We ran DFT (r2SCAN) on a Bi substitutional on Te in ordered Cd0.75Hg0.25Te (space group I-42m, #121) (on 1 of 16 sublattice sites) (remark: doubtful) and found that its net spin moment of the cell is 0.333 μB and its largest spin moment on one atom is 0.092 μB.

When a (100)-oriented surface of AlZr2Si2 (space group Immm, #71) (5.8 Å thick layer) is calculated with r²SCAN+SOC, the computed band gap is 0.00 eV.

When a (10-11)-oriented surface of Sn4AgRh2 (space group R-3m, #166) (10.9 Å thick layer) is calculated with TM, the density of states within about 0.2 eV of the Fermi level is 0.644 states/eV per atom.

We ran hybrid DFT (HSE06) on a neutral Pd vacancy (site 3 of 5) in ScPd14Au (space group P4/mmm) (32-atom cell) and found that its density of states within about 0.4 eV of the Fermi level is 0.905 states/eV per atom.

We ran DFT (LDA) on substitutional Bi in indium metal (space group I4/mmm, #139) (on 1 of 32 sublattice sites) (remark: doubtful: it includes the strain energy of another functional's geometry) and found that its substitution energy is 0.16 eV.

We ran DFT (r2SCAN) on a Te substitutional on Se (site 1 of 2) in 4Hb-tantalum(IV) selenide (space group P63/mmc, #194) (on 1 of 24 sublattice sites) (remark: doubtful: it includes the strain energy of another functional's geometry) and found that its substitution energy is 0.87 eV.

We ran SCAN+rVV10 on SnHf2SSe5 (space group Cm, #8) (remark: doubtful: it includes the strain energy of another functional's geometry) and found that its formation energy is -1.09 eV per atom.

We ran DFT (LDA) on the (311) surface of L12 MnPt3 (space group Pm-3m) (5.8 Å film) and found that its work function is 5.20 eV.

When Ti2PdZn (space group I4/mmm) is calculated with SOGGA, the density of states within about 0.4 eV of the Fermi level is 1.088 states/eV per atom.

We ran DFT (r2SCAN) on a (11-20)-oriented surface of Hf2MgC (space group R3m, #160) (4.9 Å thick layer) and found that its density of states within about 0.2 eV of the Fermi level is 0.989 states/eV per atom.

When neutral interstitial Ag in Ag5F3Br2 (space group C2/m, #12) (30-site supercell, all Δμ = 0 relative to the elemental phases) is calculated with DFT (PBEsol), the formation energy is 0.76 eV.

When a (11-20)-oriented surface of NiCo2Hf3Si3 (space group P3m1, #156) (5.9 Å thick layer) is calculated with hybrid DFT (HSE06), the computed band gap is 0.00 eV.

When PtFr2Cl6 (space group Fm-3m, #225) is calculated with hybrid DFT (HSE06), the computed widest gap near the Fermi level is 3.501 eV and the computed gap between filled and empty levels is 3.501 eV.

We ran hybrid DFT (HSE06) on SnAg8Sc10Si (space group I4/mmm, #139) and found that its volume is 20.2 Å³ per atom.

We ran DFT (r2SCAN) on MoNb2ZrB4 (space group C2/m, #12) and found that its lattice constant a is 5.667 Å, its lattice constant b is 3.274 Å, its lattice constant c is 10.89 Å, its density is 6.946 g/cm³, its mean distance to the nearest neighbour is 2.298 Å and its mean distance from Zr to its 6 nearest neighbours is 2.405 Å.

When a (100)-oriented surface of PtRu6 (space group C2/m, #12) (13.3 Å thick layer) is calculated with DFT (PBEsol), the density of states within about 0.2 eV of the Fermi level is 1.201 states/eV per atom.

When a (110)-oriented surface of CoMoNb2 (space group Fm-3m, #225) (6.6 Å thick layer) is calculated with DFT (PBEsol), the surface energy is 2.62 J/m².

We ran DFT (PBEsol) on a neutral Ga vacancy (5-fold site) in La2Au4Ga3Sb (space group P-4m2) (30-atom cell, from the pure elements) and found that its formation energy is 1.41 eV.

We ran mBEEF on a Bi substitutional on Se (site 1 of 3) in ordered Mg0.4Cd0.6Se (space group I-4m2, #119) (on 1 of 25 sublattice sites) (remark: doubtful: it includes the strain energy of another functional's geometry) and found that its substitution energy is 2.86 eV.

We ran vdW-DF2 on a two-dimensional crystal of MoWS2Se2 (space group P2/m, #10) (thickness of 3 layers) (remark: doubtful) and found that its ionization energy is 5.55 eV.

When Bi4Si3O12 (space group I-43d) is calculated with hybrid DFT (HSE06), the formation energy is -2.04 eV per atom.

When Al4W3 (space group I4/mmm, #139) is calculated with DFT (PBEsol), the volume is 15.2 Å³ per atom.

We ran DFT (r2SCAN) on an As substitutional on N (site 8 of 8) in ScYN2 (space group R3m, #160) (on 1 of 24 sublattice sites) and found that its lattice constant a is 3.359 Å, its lattice constant c is 65.68 Å, its mean distance from the doped site to its 6 nearest neighbours is 2.583 Å and its change in volume per atom is 2.818 %.

When a Sb substitutional on Se in tetragonal copper cadmium germanium selenide (on 1 of 16 sublattice sites) is calculated with r²SCAN+SOC (remark: doubtful: it includes the strain energy of another functional's geometry), the substitution energy is 1.42 eV.